DFT results

compound  space group  theory  result  experiment
cubic Laves phase ZrW2  -  r2SCAN  mass density 13.72 g/cc; E_hull (compound itself excluded from the hull) -135 meV/atom; energy of cohesion 7.34 eV per atom; DOS at E_F 0.39 per eV per atom  density = 14.31 g/cm³ (Cu2Mg type)
gamma′-Ni3Ga  -  r2SCAN  volume per atom 11.1 Å^3/atom  -
Ba3InAs3 (barium indium arsenide)  #62  a photovoltaic cell's simulation (drift-diffusion, with HSE06's gap and AMSET on r2SCAN's bands)  power conversion efficiency under lamp illumination 2.36 %; PV cell fill factor in lamplight 43 %; J_sc/P_in under the lamp 395 mA/W; Voc (lamp illumination) 0.14 V  -
Ti5Ga4 intermetallic  #193  r2SCAN  formation energy per atom -0.50 eV per atom  -
Cu2HgSnTe3Se  #8  HSEsol  calculated smallest direct band-gap energy E_g,dir 0.37 eV; mass density 6.76 g/cc; E_hull (compound itself excluded from the hull) 9 meV/atom  -
NaV2O5  Pmmn  r2SCAN  modulus of rigidity 39 GPa; elastic modulus (E) 95 GPa  -
Ti5GaSb3 (titanium gallium antimonide)  #193  r2SCAN  modulus of rigidity 76 GPa; elastic modulus (E) 189 GPa  -
Li3ScCl6  C2  diffusion Monte Carlo on cohesion (with LDA's fixed nodes, against r2SCAN)  cohesive energy correction ΔE_coh from diffusion quantum Monte Carlo 0.02 eV per atom  -